{"compound": "structural model 3 of SiO₂ on (001)-oriented Si", "system": "Si atom (bonded to 4 Si at 2.45 to 2.50 Å; 1.7 Å from the defect's centre; 3.4 Å into the Si from the interface) at a Si vacancy with added H (charge -1; 3.0 Å into the Si from the interface) in a stack", "method": "PBEsol ΔSCF on HSE06 geometries", "remark": "atoms' shifts narrowly missed their lab check; one small model of the interface; atoms move off their sites; the frozen core made Si's shifts 12% too large in test molecules", "core-level Si 2p binding-energy shift (relative to the mean line inside the Si without the defect) [eV]": -0.28, "initial-state part of the Si 2p shift (relative to the mean line inside the Si without the defect) [eV]": -0.06, "final-state (screening) part of the Si 2p shift (relative to the mean line inside the Si without the defect) [eV]": -0.22}